First-principles data

## Si(111) terminated with 1 ML F (one per top Si atom) and carrying an extra 3.5 F/nm², 1.15 nm² cell
r²SCAN+rVV10 results
remark: a rebuilt layer, which a real surface needn't reach
avg. Bader partial charge prior to modification, surface Si binding 1 added F: 0.88 e
mean net atomic charge (Bader) after modification, surface Si with 1 added F neighbors: 1.56 e
pre-modification average Si–Si back-bond distance (bonds that remain unbroken) at surface Si sites that bind 1 added F: 2.345 Å
average backbond length to Si after the modification for surface Si bound to 1 of the added F (intact backbonds only): 2.380 Å

## initially adsorbate-free monoclinic ZrO$_{2}$(001) (restructured, HBr uptake of 0.9 molecules nm⁻²), 1.07 nm² cell
r²SCAN+rVV10 results
avg. Bader partial charge prior to modification, surface Zr binding 1 added Br: 2.62 e
mean net atomic charge (Bader) after modification, surface Zr with 1 added Br neighbors: 2.62 e
mean d(Zr–O) of intact back bonds, pre-modification, surface Zr receiving 1 added Br: 2.099 Å
mean Zr–O back-bond length after modification, intact back bonds of surface Zr bonded to 1 added Br: 2.139 Å

## hexagonal La$_{2}$O$_{3}$(0001) surface, bare to begin with, after 0.8 O per nm² were each replaced by 2 Cl, 1.20 nm² cell
r²SCAN+rVV10 results
avg. Bader partial charge prior to modification, surface La binding 1 added Cl: 2.09 e
mean net atomic charge (Bader) after modification, surface La with 1 added Cl neighbors: 2.08 e
mean d(La–O) of intact back bonds, pre-modification, surface La receiving 1 added Cl: 2.552 Å
mean La–O back-bond length after modification, intact back bonds of surface La bonded to 1 added Cl: 2.527 Å

## F-adsorbed ZrN(100) (θ = 9.5 F/nm², initially adsorbate-free surface), 0.84 nm² cell
r²SCAN+rVV10 results
remark: a rebuilt layer, which a real surface needn't reach; its electronic state is in doubt
avg. Bader partial charge prior to modification, surface Zr binding 1 added F: 1.99 e
mean net atomic charge (Bader) after modification, surface Zr with 1 added F neighbors: 2.36 e
mean d(Zr–N) of intact back bonds, pre-modification, surface Zr receiving 1 added F: 2.268 Å
mean Zr–N back-bond length after modification, intact back bonds of surface Zr bonded to 1 added F: 2.289 Å

## Ge(100)-(2×1) with singly Cl-capped dimer atoms and 6.3 O/nm² adsorbed, 1.28 nm² cell
r²SCAN+rVV10 results
remark: a rebuilt layer, which a real surface needn't reach
mean Bader charge before the modification, lifted surface Ge bonded to 2 O of the added atoms: 0.52 e
mean Bader charge after the modification, lifted surface Ge bonded to 2 O of the added atoms: 1.30 e

## bare Ag(111) following oxygen adsorption, 10.4 × 10¹⁴ cm⁻² O added, 0.86 nm² cell
r²SCAN+rVV10 results
remark: a rebuilt layer, which a real surface needn't reach
mean Bader charge before the modification, lifted surface Ag bonded to 2 O of the added atoms: -0.02 e
mean Bader charge after the modification, lifted surface Ag bonded to 2 O of the added atoms: 0.55 e
mean interatomic distance r(Ag–Ag) in the intact back bonds before the surface is modified, for a lifted surface Ag that goes on to bind 2 added O: 2.883 Å
post-modification mean bond distance of intact back bonds to Ag for lifted surface Ag coordinated by 2 added O: 2.944 Å

## reconstructed SrO-terminated tetragonal SrTiO$_{3}$(001) after hydroxylation, with bridging OH on two Sr and lattice OH, carrying 6.6 adsorbed HF per nm², 1.21 nm² cell
r²SCAN+rVV10 results
remark: a rebuilt layer, which a real surface needn't reach
avg. Bader partial charge prior to modification, surface O binding 1 added H: -1.32 e
mean net atomic charge (Bader) after modification, surface O with 1 added H neighbors: -1.29 e
mean length of the intact back bonds to Sr, Ti before the modification (surface O bonded to 1 H of the added atoms): 2.427 Å
mean length of the intact back bonds to Sr, Ti after the modification (surface O bonded to 1 H of the added atoms): 2.648 Å

## initially bare Rh(100), after adsorbing 3.5 Cl per nm², 1.15 nm² cell
r²SCAN+rVV10 results
remark: its electronic state is in doubt
avg. Bader partial charge prior to modification, surface Rh binding 1 added Cl: -0.04 e
mean net atomic charge (Bader) after modification, surface Rh with 1 added Cl neighbors: 0.07 e
pre-modification average Rh–Rh back-bond distance (bonds that remain unbroken) at surface Rh sites that bind 1 added Cl: 2.650 Å
average backbond length to Rh after the modification for surface Rh bound to 1 of the added Cl (intact backbonds only): 2.658 Å